DFT results

ZrHf2O [No. 9]
functional: DFT-r2SCAN
calculated density: 11.10 g cm⁻³
signed distance to the hull of all other phases (positive above): 2 meV per atom
cohesive energy Ec: 6.83 eV atom⁻¹
N(EF): 0.27 per eV per atom

WV7 [No. 229]
functional: DFT-r2SCAN
calculated density: 8.23 g cm⁻³
signed distance to the hull of all other phases (positive above): 10 meV per atom
cohesive energy Ec: 5.10 eV atom⁻¹
N(EF): 1.43 per eV per atom

CuBTeSe [No. 9]
functional: DFT-r2SCAN
calculated density: 6.07 g cm⁻³
signed distance to the hull of all other phases (positive above): 147 meV per atom
cohesive energy Ec: 3.74 eV atom⁻¹

L12 AuPd3
functional: DFT-r2SCAN
calculated density: 13.76 g cm⁻³
signed distance to the hull of all other phases (positive above): 0 meV per atom
cohesive energy Ec: 3.99 eV atom⁻¹
N(EF): 1.03 per eV per atom

Si2ON2 [No. 36]
functional: r2SCAN+rVV10
calculated density: 2.83 g cm⁻³
signed distance to the hull of all other phases (positive above): -17 meV per atom
cohesive energy Ec: 6.29 eV atom⁻¹
measured: density 2.84 g/cm³ (sinoite, calculated from X-ray cell)

AlAgSeS [No. 9]
functional: r2SCAN+rVV10
calculated density: 4.53 g cm⁻³
signed distance to the hull of all other phases (positive above): 3 meV per atom
cohesive energy Ec: 3.98 eV atom⁻¹

ScY3S6 [No. 11]
functional: r2SCAN+rVV10
calculated density: 3.81 g cm⁻³
signed distance to the hull of all other phases (positive above): 8 meV per atom
cohesive energy Ec: 5.93 eV atom⁻¹

monoclinic TaLaO4 [No. 14]
functional: DFT-r2SCAN
calculated density: 7.78 g cm⁻³
signed distance to the hull of all other phases (positive above): -54 meV per atom
cohesive energy Ec: 7.40 eV atom⁻¹